Computed values

tantalum carbide (TaC), thin (110)-oriented layer, ≈8-Å-thick layer | rSCAN | average DOS within approximately ±0.2 eV of the Fermi level 0.268 states/eV per atom
monoclinic ZnGeCl6 [C2, monoclinic], nanosheet, 1L | HSE06@PBE | ionization potential (IP) 8.7 eV
orthorhombic SrHgPBr [Pmm2, orthorhombic], Se_{P} defect, 1-in-8 replacement | DFT (PBE) | cell parameter a 4.590 angstrom | unit cell dimension b 6.074 angstrom | c-axis length 4.574 angstrom | average nearest-neighbor distance at the 2-coordinate dopant site 2.706 angstrom | relative variation of the volume per atom -0.162 %
WHfS4 [P-6m2], P substituting for S (next to 3 Hf), 6.25% P | r2SCAN+D3(BJ) | cell parameter a 3.336 angstrom | c-axis length 12.23 angstrom | average nearest-neighbor distance at the 3-coordinate dopant site 2.535 angstrom | relative variation of the volume per atom -0.771 %